{"formula": "bare, flat fcc Cu(511) surface", "case": "smallest surface unit cell", "xc": "PBEsol + Boltzmann transport", "remark": "the same calculation in r2SCAN missed its lab check", "non-specularity 1 − p of electron scattering (0 if specular)": 0.501, "current-direction-averaged slope of film resistivity versus inverse thickness per surface, thick-film limit [μΩ cm nm]": 6.03, "resistivity increase due to surface scattering times film thickness, per surface, for thick films carrying current along [01-1] [μΩ cm nm]": 4.05, "resistivity increase due to surface scattering times film thickness, per surface, for thick films carrying current along [2-5-5] [μΩ cm nm]": 8.00, "surface diffuseness 1 − p of the unrelaxed structure (0 = fully specular)": 0.513, "resistivity increase due to surface scattering times film thickness, per surface, for thick films with specularity set to zero [μΩ cm nm]": 12.03}
{"formula": "hcp Ru(10-13) with a flat, clean surface", "case": "cut with its top layer 0.20 Å above the next, primitive surface cell", "xc": "r²SCAN + Boltzmann transport", "remark": "this method missed its lab check", "non-specularity 1 − p of electron scattering (0 if specular)": 0.611, "current-direction-averaged slope of film resistivity versus inverse thickness per surface, thick-film limit [μΩ cm nm]": 5.86, "resistivity increase due to surface scattering times film thickness, per surface, for thick films carrying current along [1-210] [μΩ cm nm]": 3.18, "resistivity increase due to surface scattering times film thickness, per surface, for thick films carrying current along [30-3-2] [μΩ cm nm]": 8.52, "surface diffuseness 1 − p of the unrelaxed structure (0 = fully specular)": 0.636, "resistivity increase due to surface scattering times film thickness, per surface, for thick films with specularity set to zero [μΩ cm nm]": 9.58}